GaHf2O4 (space group R-3m, rhombohedral) / DFT-r2SCAN / net magnetic moment μ: 0.00 μB/atom